| Compound | Case | Functional | Remark | Segregation energy E_seg relative to the slab centre (negative = favourable) [eV per Al] |
|---|---|---|---|---|
| free-standing (001) slab of monoclinic (P21/c) ZrO₂ with 6 cation layers | p(2×1), clean surfaces, 1 Al on Zr sites plus 1 H interstitial per 54 Å², dopants in the top cation layer | PBEsol on r²SCAN+rVV10 geometries | the same calculation in r2SCAN+rVV10 missed its lab check; includes a lasting rearrangement of the host | -1.416 |